Calculated properties

* B2 GaNi: r2SCAN+SOC DOS within ~0.4 eV of EF 0.433 states/eV per atom
* cubic trimanganese silicide [No. 225], germanium dopant on a silicon site (Ge_Si), 25% Ge: PBEsol (remark: doubtful) DOS within ~0.4 eV of EF 0.830 states/eV per atom, spin polarization P close to the Fermi level 73.57 %, net magnetic moment of the simulation cell (spin only) 4.169 μB, max. atomic spin moment ms 2.379 μB
* trigonal VZr₂N₃ [No. 164]: LAK (remark: doubtful) DOS within ~0.4 eV of EF 0.520 states/eV per atom
* tetragonal Al₆MoTi [No. 123], under -1.2% of biaxial strain in the (001) plane: PBEsol DOS within ~0.4 eV of EF 0.344 states/eV per atom
* trigonal MoTaS₃Se [No. 156], arsenic dopant on a sulfur site (As_S) (site 3 of 3), 16.7% As: vdW-DF-cx (remark: doubtful: the average over energy may be far from the value at the Fermi level itself, and can even change the other way) DOS within ~0.4 eV of EF 0.390 states/eV per atom
* monoclinic HfTiCN [No. 6], chlorine dopant on a carbon site (Cl_C) (site 3 of 4), 25% Cl: optB88-vdW DOS within ~0.4 eV of EF 0.378 states/eV per atom
* Nb6HgSn [Pm-3]: RPBE (remark: doubtful) DOS within ~0.4 eV of EF 1.298 states/eV per atom
* hexagonal MoNbSe₄ [No. 187]: GFN1-xTB (tight binding) (remark: doubtful: it relaxed to a cell whose proportions differ from the given one's by over 8%) DOS within ~0.4 eV of EF 0.585 states/eV per atom
* NbSiC2 [P3m1]: revTPSS DOS within ~0.4 eV of EF 0.287 states/eV per atom
* AlCr₂B₂ MAB phase, gallium dopant on an aluminum site (Ga_Al), under +1% of biaxial strain in the (100) plane (on the ordered crystal's own axes), 1 in 5: r2SCAN DOS within ~0.4 eV of EF 0.532 states/eV per atom
* La4MnFeCo2Si4 [I-42m]: PBEsol DOS within ~0.4 eV of EF 0.744 states/eV per atom, ΔH_mix relative to La₂MnCoSi₂ (P4̄m2) and La₂FeCoSi₂ (P4̄m2) -1.323 meV/atom
* hexagonal ZrWSb₂Cl₂ [No. 187]: LDA DOS within ~0.4 eV of EF 0.431 states/eV per atom